Crystal; Symmetry; Case; Theory; Remark; Result; experimental value
trigonal ordered MgS₀.₇₅Te₀.₂₅; P3m1; -; PBEsol; -; "orientationally averaged effective hole mass (harmonic average) 0.449 m_0; G_H 15.70 GPa; Young's modulus (Voigt–Reuss–Hill average) 42.68 GPa; C11 75.21 GPa; C12 42.53 GPa"; -
α-Zn₃P₂; -; +1.6% axial strain along [100] at fixed cross-section; PBE; doubtful: the gap is so narrow that the bands may be inverted; orientationally averaged effective hole mass (harmonic average) 0.190 m_0; -
MgCdSSe; P3m1; +1.2% uniaxial strain along [11-20]; GLLB-SC; -; orientationally averaged effective hole mass (harmonic average) 0.562 m_0; -
Na2CO3; C2/m; -; LDA; doubtful; orientationally averaged effective hole mass (harmonic average) 2.925 m_0; -
monoclinic AgP₂; P2₁/c; (001)-plane biaxial strain: +1%; PBEsol+D3; -; orientationally averaged effective hole mass (harmonic average) 0.283 m_0; -
monoclinic ordered In₀.₇₅Al₀.₂₅N; Pm; uniaxial strain ε = +2% along [100]; PBEsol; doubtful: the gap is so narrow that the bands may be inverted; orientationally averaged effective hole mass (harmonic average) 0.122 m_0; -
tetragonal ordered Na₃OBr₀.₅I₀.₅; P4/mmm; -; PBEsol; -; orientationally averaged effective hole mass (harmonic average) 1.274 m_0; -
CuPt-ordered GaAlAs2; R3m; +0.75% uniaxial strain along [0001]; PBE; -; "orientationally averaged effective hole mass (harmonic average) 0.120 m_0; strain-induced change in total energy 0.498 meV/atom; axial stress under uniaxial loading (tensile positive) 0.906 GPa"; -
orthorhombic CaSnTi₂O₆; Pmm2; -; r2SCAN+rVV10; -; orientationally averaged effective hole mass (harmonic average) 1.216 m_0; -
YAgTi2O6; I-42m; -; MS2; -; orientationally averaged effective hole mass (harmonic average) 1.867 m_0; -
hexagonal K₅NaTe₃; P6̄2m; -; LDA; -; orientationally averaged effective hole mass (harmonic average) 1.003 m_0; -
wurtzite CdS; -; (112̄0)-plane biaxial strain: -2.4%; LDA; -; "orientationally averaged effective hole mass (harmonic average) 0.309 m_0; strain-induced change in total energy 7.365 meV/atom; mean in-plane stress σ_∥ (positive = tensile) -1.895 GPa"; unstrained CdS (wurtzite, P63mc): hole mass = 0.8 m_e
cubic Ba₂ZrPbO₆; Fm3̄m; -; optB88-vdW; doubtful; orientationally averaged effective hole mass (harmonic average) 1.283 m_0; -
tetragonal In₅AlAs₆; P4̄m2; under 6 GPa pressure; PBEsol; -; orientationally averaged effective hole mass (harmonic average) 0.070 m_0; -
TiPtS4; P2/m; -; PBE+D3(BJ); doubtful: the gap is so narrow that the bands may be inverted; orientationally averaged effective hole mass (harmonic average) 0.443 m_0; -
trigonal ordered AlP₀.₅As₀.₅; P3m1; -; LDA; -; orientationally averaged effective hole mass (harmonic average) 0.333 m_0; -